{"formula": "rhombohedral Sc6TeO12", "sg": "R-3", "xc": "r²SCAN", "density [g/cm³]": 4.53, "energy above competing phases [meV/atom]": -23, "cohesive energy [eV/atom]": 6.52}
{"formula": "high-temperature Ba3YB3O9", "xc": "r²SCAN", "density [g/cm³]": 4.88, "energy above competing phases [meV/atom]": 6, "cohesive energy [eV/atom]": 6.56}
{"formula": "rhombohedral Ag3YCl6", "sg": "R-3", "xc": "r²SCAN", "density [g/cm³]": 4.11, "energy above competing phases [meV/atom]": 11, "cohesive energy [eV/atom]": 3.48}
{"formula": "rhombohedral TiGa2Ni3O8", "sg": "R-3m", "xc": "r²SCAN", "density [g/cm³]": 5.72, "energy above competing phases [meV/atom]": 7, "cohesive energy [eV/atom]": 5.31}